Calculated properties

LuWO4 in C2/c by r²SCAN -> mean distance between the tungsten site and the 4 closest atoms 1.916 Å